First-principles data

| Crystal | Symmetry | System | Method | Remark | Substitution energy [eV] |
|---|---|---|---|---|---|
| Mg2TaPt3 | P4/mmm | Zn_Mg, 1 in 8 | SCAN+rVV10 | doubtful: it includes the strain energy of another functional's geometry | 0.7 |